formula & space group & system & method & remark & result \\
\hline
tetragonal MgLi$_2$SiS$_4$ & I$\bar{4}$2m, no. 121 & - & PET-MAD-S 1.6 (machine-learned potential) & - & min. optical phonon freq. at Γ (imag. as negative) 118.2 cm-1 \\
monoclinic cesium indium antimonide (Cs$_2$InSb) & P2$_1$/m, no. 11 & -1% uniaxial strain parallel to [010] & GGA-PBEsol & doubtful: the gap is so narrow that the bands may be inverted & harmonic mean of the directional hole effective masses 0.853 m_e \\
orthorhombic intermetallic Fe$_2$Ir$_5$ & Immm, no. 71 & - & HSE & not the ground state & net magnetic moment μ 0.94 μB/atom \\
tetragonal calcium scandium oxide (Ca$_3$Sc$_2$O$_6$) & I4/mmm, no. 139 & - & GGA-PBEsol & - & mean atomic volume 13.6 Å³/atom \\